First-principles data

The (11-20) surface of CdAl4As4Se [R3m] (8.1 Å film) was studied in N12-SX, where its conduction band minimum below the vacuum level equals 3.75 eV.

Within PBEsol, PdMn<sub>6</sub>Ni [Pmm2] (remark: doubtful) is found to have a total magnetic moment per atom of 0.05 μ_B/atom.

The (100) surface plane of NiY<sub>2</sub>BaO<sub>5</sub> [Immm] (t<sub>film</sub> = 3.7 Å) was studied in PBEsol+DMFT (remark: not the ground state), where its largest lasting magnetic moment of any d shell in the paramagnetic regime equals 1.879 Bohr magnetons and its max. instantaneous d moment equals 1.918 Bohr magnetons.

Within PBEsol, TiHfMoNbO<sub>8</sub> [P2] is found to have a formation energy per atom of -2.78 eV atom⁻¹.

A Zr<sub>Al</sub> center in AlWO<sub>4</sub> [C2/m] (1 out of 6) was studied in r²SCAN+rVV10 (remark: doubtful: the cell's symmetry or starting geometry may have kept it from a lower structure), where its total spin moment per cell equals 1 Bohr magnetons and its largest local magnetic moment (spin contribution) equals 0.518 Bohr magnetons.

A (10-10)-oriented film of Al<sub>2</sub>In<sub>3</sub>Ti<sub>3</sub> (around 13 Å in thickness, indices relative to the ordered structure's axes, outermost Al exchanged for Rh) was studied in r2SCAN, where its electron work function equals 4.22 eV.

Within HSE06, a Rh<sub>Co</sub> center (site 1 of 2) in Co<sub>3</sub>FeSc<sub>4</sub> [I4/mmm] (1 out of 12) is found to have a DOS near E<sub>F</sub> (about ±0.4 eV) of 0.300 states/eV per atom.

Within EAM (force field), MgZr3Ti2 [P4/mmm] is found to have a C<sub>44</sub> of 54.27 GPa, a ν<sub>VRH</sub> of 0.353, a longitudinal wave velocity of the polycrystalline aggregate of 5.314 km/s, a transverse elastic wave velocity in the polycrystal of 2.536 km/s and a θ<sub>D</sub>^el of 308.5 K.

A La<sub>Ca</sub><sup>0</sup> center in LaCaPTe [R3m] (relative to the pure elements, supercell of 28 atoms) was studied in AM05 (remark: doubtful: it includes the strain energy of another functional's geometry), where its E<sub>f</sub> equals -0.53 eV.

CuAgGaAlTe4 [C2] was studied in evGW0@r²SCAN, where its calculated bandgap equals 0.93 eV.

Within HSE06, a Pb<sub>As</sub> center in Pd<sub>5</sub>MnAs [P4/mmm] (1 out of 4) is found to have a ΔE<sub>sub</sub> of 1.71 eV.

The (101) surface plane of RhFe<sub>4</sub>Zr<sub>5</sub> [P4/mmm] (t<sub>film</sub> = 9.3 Å) was studied in LDA, where its electron work function equals 3.52 eV.